lutetium yttrium aluminum oxide (LuYAl2O6) (space group Pmma, no. 51), ordered Pmma structure with 67% unlike-atom pairs by DFT (PBE) -> ρ_calc 6.744 g/cm³, mean nearest-neighbor separation 1.960 Å, a-axis length 7.477 Å, length of lattice vector b 5.219 Å, cell parameter along the c axis 5.223 Å
ordered GaTe0.5Se0.5 (space group R3m, no. 160) by r²SCAN+D3(BJ) -> ρ_calc 5.249 g/cm³, mean nearest-neighbor separation 2.495 Å, a-axis length 3.922 Å, cell parameter along the c axis 24.65 Å, average Ga-site bond length (4 nearest neighbors) 2.530 Å
ordered Cd0.5Zn0.5Te (space group R-3m, no. 166) by DFT (PBE) -> ρ_calc 6.824 g/cm³, mean nearest-neighbor separation 2.941 Å, a-axis length 4.189 Å, cell parameter along the c axis 20.80 Å, average Cd-site bond length (6 nearest neighbors) 3.051 Å
niobium carbide (Nb3C2) (space group Pnma, no. 62) by DFT (PBE) -> ρ_calc 8.049 g/cm³, mean nearest-neighbor separation 2.244 Å, a-axis length 6.130 Å, length of lattice vector b 3.205 Å, cell parameter along the c axis 12.71 Å, average distance from the Nb site to the atoms in its nearest-neighbour shell 2.327 Å
GeZrO4 (space group Pmmn, no. 59) by DFT (LDA) -> ρ_calc 6.174 g/cm³, mean nearest-neighbor separation 1.937 Å, a-axis length 3.371 Å, length of lattice vector b 3.438 Å, cell parameter along the c axis 10.58 Å, average Ge-site bond length (8 nearest neighbors) 2.155 Å
Cs2ZrBrI5 (space group I4mm, no. 107) by DFT (LDA) -> ρ_calc 5.140 g/cm³, mean nearest-neighbor separation 3.016 Å, a-axis length 7.935 Å, cell parameter along the c axis 10.99 Å, average Zr-site bond length (6 nearest neighbors) 2.786 Å
hafnium orthosilicate (space group P-4m2, no. 115) by DFT (PBE) -> ρ_calc 7.181 g/cm³, mean nearest-neighbor separation 1.893 Å, a-axis length 3.346 Å, cell parameter along the c axis 5.590 Å, average Si-site bond length (4 nearest neighbors) 1.829 Å; vs experiment: HfSiO4 (hafnon, zircon type, I41/amd): density = 7 g/cm³
cubic Laves phase LaNi2, -1% (110) biaxial strain by DFT (PBE) -> ρ_calc 8.565 g/cm³, mean nearest-neighbor separation 2.730 Å, shortest bond length from La to its first coordination sphere 3.014 Å, first-shell La bond distance (max.) 3.191 Å, lattice strain Δd/d_0 of the (110) planes 1.150 %
K2AgNiF6 (space group Fm-3m) by DFT (PBE) -> ρ_calc 3.938 g/cm³, mean nearest-neighbor separation 2.187 Å, a-axis length 8.458 Å, average Ni-site bond length (6 nearest neighbors) 1.942 Å
zirconium niobium oxide (ZrNb3O8) (space group C222, no. 21) by DFT (PBEsol) -> ρ_calc 5.620 g/cm³, mean nearest-neighbor separation 2.011 Å, a-axis length 5.715 Å, length of lattice vector b 9.003 Å, cell parameter along the c axis 5.719 Å, average Nb-site bond length (6 nearest neighbors) 2.050 Å
indium(I) oxide (space group Pn-3m, no. 224) by DFT (r2SCAN) -> ρ_calc 6.397 g/cm³, mean nearest-neighbor separation 2.179 Å, a-axis length 5.033 Å, average In-site bond length (2 nearest neighbors) 2.179 Å; vs experiment: In2O (phase not stated): density = 6.99 g/cm³
vanadium iron oxide (VFeO3) (space group R3, no. 146) by DFT (PBE) -> ρ_calc 5.062 g/cm³, mean nearest-neighbor separation 1.958 Å, a-axis length 5.045 Å, cell parameter along the c axis 13.82 Å, average V-site bond length (6 nearest neighbors) 1.991 Å
hafnium zirconium vanadium oxide (HfZrVO6) (space group P3m1, no. 156) by DFT (PBE) -> ρ_calc 7.399 g/cm³, mean nearest-neighbor separation 2.119 Å, a-axis length 3.547 Å, cell parameter along the c axis 8.583 Å, average V-site bond length (8 nearest neighbors) 2.103 Å
NbSiC2 (space group Pm) by DFT (LDA) -> ρ_calc 5.081 g/cm³, mean nearest-neighbor separation 1.919 Å, a-axis length 5.670 Å, length of lattice vector b 3.176 Å, cell parameter along the c axis 13.16 Å, β angle of the conventional unit cell 91.48 degrees
C5Si9 (space group R3m, no. 160) by DFT (PBE) -> ρ_calc 2.970 g/cm³, mean nearest-neighbor separation 1.926 Å, a-axis length 2.896 Å, cell parameter along the c axis 72.23 Å, average C-site bond length (4 nearest neighbors) 1.817 Å
D023-ZrGa3 (space group I4/mmm, no. 139) by DFT (PBEsol) -> ρ_calc 7.461 g/cm³, mean nearest-neighbor separation 2.780 Å, a-axis length 3.930 Å, cell parameter along the c axis 17.32 Å, average Ga-site bond length (12 nearest neighbors) 2.876 Å; vs experiment: a = 3.96, c = 17.439 Å (D023)
GaB5N4P2 (space group P3m1, no. 156) by PBE+D3(BJ) -> ρ_calc 3.037 g/cm³, mean nearest-neighbor separation 1.671 Å, a-axis length 2.640 Å, cell parameter along the c axis 21.90 Å, average Ga-site bond length (3 nearest neighbors) 1.849 Å
HfSnS2Se2 (space group P3m1, no. 156) by rVV10 -> ρ_calc 5.787 g/cm³, mean nearest-neighbor separation 2.649 Å, a-axis length 3.777 Å, cell parameter along the c axis 12.06 Å, average Hf-site bond length (6 nearest neighbors) 2.648 Å
L12 PdAu3 (space group Pm-3m), +1.5% uniaxial strain along [001] by DFT (PBEsol) -> ρ_calc 17.69 g/cm³, mean nearest-neighbor separation 2.829 Å, shortest bond length from Pd to its first coordination sphere 2.829 Å, first-shell Pd bond distance (max.) 2.860 Å, average lateral strain -0.662 %
Ni4Sb3S5 (space group R3, no. 146) by DFT (r2SCAN) -> ρ_calc 6.251 g/cm³, mean nearest-neighbor separation 2.317 Å, a-axis length 8.373 Å, cell parameter along the c axis 9.980 Å, average Sb-site bond length (4 nearest neighbors) 2.527 Å
CsSb4F13 (space group I-4, no. 82) by DFT (PBEsol) -> ρ_calc 4.695 g/cm³, mean nearest-neighbor separation 2.058 Å, cell parameter along the c axis 6.729 Å, average Sb-site bond length (3 nearest neighbors) 1.983 Å
GeCuTe2 (space group P4/mmm) by DFT (PBEsol) -> ρ_calc 7.253 g/cm³, mean nearest-neighbor separation 2.798 Å, a-axis length 4.002 Å, cell parameter along the c axis 5.596 Å, average Ge-site bond length (6 nearest neighbors) 2.819 Å
Cd-Ga compound Cd3Ga5 (space group Pmm2, no. 25) by DFT (PBEsol) -> ρ_calc 7.403 g/cm³, mean nearest-neighbor separation 2.955 Å, a-axis length 2.999 Å, length of lattice vector b 9.908 Å, cell parameter along the c axis 5.177 Å, average Ga-site bond length (12 nearest neighbors) 3.001 Å
Ta3SbS10 (space group P4mm, no. 99) by DFT (PBE) -> ρ_calc 3.016 g/cm³, mean nearest-neighbor separation 2.335 Å, a-axis length 6.454 Å, cell parameter along the c axis 13.02 Å, average Sb-site bond length (5 nearest neighbors) 2.709 Å